a collision-limit estimate on PBE0-D3(BJ) run on the gas-phase reaction TiBr(OMe)3 → TiBr(OMe)2 + OMe (remark: not checked against measurements) finished: maximum possible log10 k∞ at 200 °C, k∞ in s⁻¹ = -21.0, maximum possible log10 k∞ at 300 °C, k∞ in s⁻¹ = -13.8, maximum possible log10 k∞ at 400 °C, k∞ in s⁻¹ = -8.7
a collision-limit estimate on PBE0-D3(BJ) run on gas-phase reaction AlMe2Br → AlMeBr + Me (remark: not checked against measurements) finished: maximum possible log10 k∞ at 200 °C, k∞ in s⁻¹ = -18.4, maximum possible log10 k∞ at 300 °C, k∞ in s⁻¹ = -12.1, maximum possible log10 k∞ at 400 °C, k∞ in s⁻¹ = -7.6
a collision-limit estimate on CCSD(T)//PBE0-D3(BJ) run on gas-phase reaction SnCl3(SH) → SnCl3 + SH (remark: not checked against measurements) finished: maximum possible log10 k∞ at 200 °C, k∞ in s⁻¹ = -13.6, maximum possible log10 k∞ at 300 °C, k∞ in s⁻¹ = -8.2, maximum possible log10 k∞ at 400 °C, k∞ in s⁻¹ = -4.4
a collision-limit estimate on ωB97M-V//PBE0-D3(BJ) run on gas-phase reaction Si(SiH3)Cl3 → SiCl3 + SiH3 (remark: not checked against measurements) finished: maximum possible log10 k∞ at 200 °C, k∞ in s⁻¹ = -17.7, maximum possible log10 k∞ at 300 °C, k∞ in s⁻¹ = -11.4, maximum possible log10 k∞ at 400 °C, k∞ in s⁻¹ = -7.0